r2SCAN gives UGeS [P4/nmm] a formation energy of -1.2 eV/atom.
PBE predicts that CeSi2 [I41/amd] has a volume of 20 Å³/atom.
r2SCANh predicts that tetragonal LiAgCoF$_6$ [P4$_2$nm, no. 102] has a theoretical least direct gap of 1.90 eV and a density of 4.51 g/cm³.
optB86b-vdW gives orthorhombic CuSnF$_8$ [Cmmm, no. 65] a density of 3.83 g/cm³ and a states at Fermi level of 0.821 per eV per atom.
r2SCAN predicts that YCuTe2 [Pnma] has a volume of 28 Å³/atom.
r2SCAN predicts that hexagonal GdPtGeH [P-6m2, no. 187] has a formation energy of -0.9 eV/atom.
r2SCAN gives tetragonal Eu$_3$Ga$_2$O$_7$ [I4/mmm, no. 139] a volume of 12 Å³/atom.
r2SCAN gives HfMnIr2 [Pmmm] a theoretical band gap of 0.0 eV.